1. CsSnCl3 [R3c]: r²SCAN+rVV10 total magnetic moment per atom 0.0 μB/atom